Calculated properties

formula, symmetry, system, method, remark, result
TiTaW, P3m1, "(11-20) surface, 6.8 Å film", hybrid DFT (HSE06), -, computed energy gap 0.00 eV
Rb₂PdH₄(100) surface, I4/mmm, film 12.0 angstroms in thickness, AM05, -, ionization energy 4.21 eV
Pt₈In₂P, Cmmm, "Sn_In, 1 out of 6", SevenNet-l3i5 (machine-learned potential), -, substitution energy E_sub 0.05 eV
Cs2Sn2O3, R-3m, -, AM05, -, computed maximum bandgap in the neighbourhood of the Fermi energy 1.016 eV; computed gap between the highest occupied and lowest unoccupied levels 1.016 eV
SrIr₂SnSb, P4/nmm, -, hybrid DFT (HSE06), -, B0 125 GPa
MgIrZn, -, "(110)-oriented film, ca. 9 Å thick", r2SCAN-L, -, E_vac − EF 4.32 eV
AgBO₂, C2/m, "V_O⁰ (site 1 of 2), 32-atom simulation cell", DFT (r2SCAN), -, computed maximum bandgap in the neighbourhood of the Fermi energy 1.756 eV; computed gap between the highest occupied and lowest unoccupied levels 1.756 eV
Nb₄Co₃Rh, Fmm2, -, DFT (r2SCAN), -, mass density 9.364 g/cc; mean NN distance 2.629 angstrom; unit-cell parameter a 5.489 angstrom; cell parameter along the b axis 8.874 angstrom; c 9.485 angstrom; mean Rh–neighbor distance (12 nearest neighbors) 2.733 angstrom
ordered Cd₁.₅Zn₀.₅SnO₄, Pm, "V_Sn⁰ (site 1 of 2), 28-atom simulation cell", DFT (r2SCAN), -, average outward breathing displacement of the defect's nearest neighbours 0.238 angstrom; maximum atomic displacement in the host lattice 0.358 angstrom
Ta5CN4, P-6m2, "P substituting for N (site 2 of 2), 1 in 16", OFR2, -, N(E) within ~0.4 eV of EF 0.312 states/eV per atom
gamma-InSe, -, "nanosheet, thickness 1 layer", SCAN+rVV10, -, reciprocal of the direction-averaged inverse hole effective mass 3.689 mₑ
Mn₃Fe₈Si₅, Pm3̄m, -, DFT (r2SCAN), -, atomic volume 10.6 Å³ per atom
K₂SrSnBr₆, R3, -, DFT-PBEsol, -, computed maximum bandgap in the neighbourhood of the Fermi energy 3.275 eV; computed gap between the highest occupied and lowest unoccupied levels 3.275 eV
Ba₃Rh₄Sn₄, I4̄2m, "Al_Sn, 1 out of 12", DFT (r2SCAN), -, unit-cell parameter a 8.238 angstrom; c 8.237 angstrom; ⟨d⟩ from the doped site to its 4 NNs 2.571 angstrom; change in average atomic volume -0.845 %
braggite PdPt₃S₄, -, "V_Pt⁰ (site 1 of 2), 32-atom simulation cell", r2SCAN+SOC, -, computed maximum bandgap in the neighbourhood of the Fermi energy 0.463 eV; computed gap between the highest occupied and lowest unoccupied levels 0.000 eV
Ba₃GeO(001) surface, Pnma, film 11.2 angstroms in thickness, hybrid DFT (HSE06), -, specific surface energy 0.42 J/m^2
Nb6Mo5Cu, Immm, -, DFT (r2SCAN), -, unit-cell parameter a 4.517 angstrom; cell parameter along the b axis 6.425 angstrom; c 13.61 angstrom; mass density 9.254 g/cc; mean NN distance 2.761 angstrom; shortest nearest-neighbor distance 2.749 angstrom
Mo₂Al₂B₇C, Fmm2, two dopants in close proximity, r2SCAN+SOC, -, N(E) within ~0.4 eV of EF 0.257 states/eV per atom
La₄Pt, I4/m, "V_La⁰, 25-atom simulation cell, Pt-rich chemical potentials", r2SCAN+SOC, doubtful: it includes the strain energy of another functional's geometry, defect formation energy 0.30 eV
Sb₂Te₃, -, "S_Te (3-fold site) in a sheet, 1 out of 36", HISS, doubtful, ionization energy 5.45 eV
Ti₃NbC₂N₂, Cmmm, "V_Ti⁰ (next to 2 C and 4 N), 32-atom host supercell, chemical potentials taken from the elemental phases", PET-OMAD-S (machine-learned potential), -, defect formation energy 4.67 eV
ordered W₀.₇₅Mo₀.₂₅C(100) surface, Imm2, film 4.3 angstroms in thickness, hybrid DFT (HSE06), -, computed energy gap 0.00 eV
Ta₃Pt, Pm3̄n, "V_Pt⁰, 32-atom simulation cell", DFT-PBEsol, -, N(E) within ~0.4 eV of EF 0.939 states/eV per atom
ZrCoCu2, I4/mmm, "(100) surface, 3.6 Å film", DFT (LDA), -, E_vac − EF 3.55 eV